First-principles data

compound & space group & method & remark & net magnetization [μB per atom] \\
\hline
YNbSi & P4/nmm & r2SCAN+rVV10 & - & 0.22 \\
FeGa2Al6 & I4/mmm & r2SCAN meta-GGA & - & 0.00 \\
In$_{7}$PdMg$_{16}$Cu$_{8}$Se$_{32}$ & P1, No. 1 & r2SCAN+rVV10 & - & 0.00 \\
CoCu$_{16}$Y$_{7}$O$_{32}$ & C2, No. 5 & r2SCANh & the magnetic order is undecided & 0.07 \\
Pd$_{2}$Fe & P$\bar{3}$m1, No. 164 & r2SCAN meta-GGA & - & 1.27 \\
Sr2Ca2NF5 & Immm & HSE06 hybrid DFT & - & 0.00 \\
langbeinite-type Zr$_{2}$Ba$_{2}$Si$_{3}$O$_{12}$ & - & r2SCAN meta-GGA & - & 0.00 \\
Ba$_{3}$ZnNb$_{2}$O$_{9}$ (barium zinc niobate) & P$\bar{3}$m1, No. 164 & PBE0 & - & 0.00 \\
TlY3Te2 & Immm & r2SCAN+rVV10 & - & 0.00 \\
AlPd$_{2}$Eu & Pnma, No. 62 & r2SCAN meta-GGA & the magnetic order is undecided & 1.75 \\
PbAgBr$_{3}$ & Cmcm, No. 63 & r2SCAN+rVV10 & - & 0.00 \\
Mn3WO6 & R-3 & r2SCAN+U & the magnetic order is undecided & 0.50 \\
LaCa$_{2}$KF$_{8}$ & I4/mmm, No. 139 & HSE06 hybrid DFT & - & 0.00 \\
RhTa & P4/mmm, No. 123 & r2SCAN meta-GGA & - & 0.00 \\
Eu3HgO & Pm-3m & r2SCAN meta-GGA & - & 4.50 \\
ErRbTe$_{4}$ & P4/nbm, No. 125 & r2SCAN meta-GGA & 4f moments left out & 0.00 \\
Sn$_{2}$Ni$_{2}$Mg & Cmcm, No. 63 & r2SCAN meta-GGA & - & 0.00 \\
Bi$_{2}$ZnCa$_{2}$ & Cmc2$_{1}$, No. 36 & r2SCAN+rVV10 & - & 0.00 \\
Nb5Sn & Cmmm & r2SCAN meta-GGA & - & 0.00 \\
Rh$_{2}$NdP$_{2}$ & P4/nmm, No. 129 & r2SCAN meta-GGA & 4f moments left out & 0.00 \\
Ti$_{3}$SbH & Pm$\bar{3}$m, No. 221 & GGA-PBEsol & - & 0.00 \\
scheelite LLF & - & r2SCAN meta-GGA & - & 0.00 \\
Ca3PdSb2 & Pnma & r2SCAN+rVV10 & - & 0.00 \\
Al$_{4}$Zr$_{3}$C$_{6}$ & R$\bar{3}$m, No. 166 & r2SCAN meta-GGA & - & 0.00 \\